formula & case & theory & remark & log10 of the summed rate of all one-step unimolecular decomposition pathways in s⁻¹ at 100 °C & log10 of the summed rate of all one-step unimolecular decomposition pathways in s⁻¹ at 200 °C & log10 of the summed rate of all one-step unimolecular decomposition pathways in s⁻¹ at 300 °C & log10 of the summed rate of all one-step unimolecular decomposition pathways in s⁻¹ at 400 °C & onset temperature of one-step unimolecular decomposition, criterion k_tot = 0.01 s⁻¹ [°C] \\
\hline
gaseous Al(N(CH3)2)2(dmap) & 10 Pa in 100 Pa of N2, dmap: 1-dimethylamino-2-propoxide & unimolecular rate theory on ωB97M-V//PBE0-D3(BJ) & this method missed its lab check on main-group rates & -11.0 & -6.0 & -2.6 & -0.3 & 325 \\
gaseous Al(N(CH3)2)2(iPr-amd) & 10 Pa in 100 Pa of N2, iPr-amd: N,N'-diisopropylacetamidinate & unimolecular rate theory on r2SCAN-D4//PBE0-D3(BJ) & the same calculation in ωB97M-V missed its lab check on main-group rates & -14.3 & -7.3 & -3.1 & -0.8 & 340 \\
gaseous SiH3OH & 10 Pa in 100 Pa of N2 & unimolecular rate theory on r2SCAN-D4//PBE0-D3(BJ) & the same calculation in ωB97M-V missed its lab check on main-group rates & -22.0 & -14.5 & -9.7 & -6.3 & 595 \\
gaseous Al(CH3CH2CH2CH2)(CH3)2 & 10 Pa diluted in 100 Pa N2 & unimolecular rate theory on CCSD(T)//PBE0-D3(BJ) & the same calculation in ωB97M-V missed its lab check on main-group rates & -4.5 & -0.7 & 1.7 & 3.5 & 160 \\
gaseous AlH(CH3)Br & 10 Pa in 100 Pa of N2 & unimolecular rate theory on r2SCAN-D4//PBE0-D3(BJ) & the same calculation in ωB97M-V missed its lab check on main-group rates & -24.6 & -16.1 & -10.8 & -7.2 & 625 \\
gaseous cyclo[C(CH3)CH2CH2CH2CH2CH] & 10 Pa in 100 Pa of N2 & unimolecular rate theory on PBE0-D3(BJ) & the same calculation in ωB97M-V missed its lab check on main-group rates; faster routes may be missing & -22.0 & -14.6 & -9.8 & -6.3 & 580 \\
gaseous Si(CH3)3(OH) & 10 Pa diluted in 100 Pa N2 & unimolecular rate theory on CCSD(T)//PBE0-D3(BJ) & the same calculation in ωB97M-V missed its lab check on main-group rates; faster routes may be missing & -24.4 & -16.5 & -11.4 & -7.8 & 655 \\
gaseous Zn(iPr-amd)(C2H5) & 10 Pa in 100 Pa of N2, iPr-amd: N,N'-diisopropylacetamidinate & unimolecular rate theory on r2SCAN-D4//PBE0-D3(BJ) & the same calculation in ωB97M-V missed its lab check on main-group rates; faster routes may be missing & -12.1 & -6.8 & -3.2 & -0.2 & 340 \\
gaseous Ir(MeCp)(cod) & 10 Pa in 100 Pa of N2, cod: 1,5-cyclooctadiene & unimolecular rate theory on PBE0-D3(BJ) & the same calculation in ωB97M-V missed its lab check on main-group rates; faster routes may be missing & -31.8 & -21.4 & -15.3 & -10.9 & 720 \\
gaseous Zn(C2H5)(hfac) & 10 Pa in 100 Pa of N2, hfac: hexafluoroacetylacetonate & unimolecular rate theory on ωB97M(2)//PBE0-D3(BJ) & the same calculation in ωB97M-V missed its lab check on main-group rates & -15.6 & -9.6 & -5.7 & -2.6 & 420 \\
gaseous Al(CH3O)Cl2 & 10 Pa in 100 Pa of N2 & unimolecular rate theory on ωB97M-V//PBE0-D3(BJ) & this method missed its lab check on main-group rates & -12.9 & -7.4 & -3.8 & -1.3 & 365 \\
gaseous cod & 10 Pa in 100 Pa of N2, cod: 1,5-cyclooctadiene & unimolecular rate theory on ωB97M(2)//PBE0-D3(BJ) & the same calculation in ωB97M-V missed its lab check on main-group rates; faster routes may be missing & -27.5 & -18.9 & -13.3 & -9.3 & 685 \\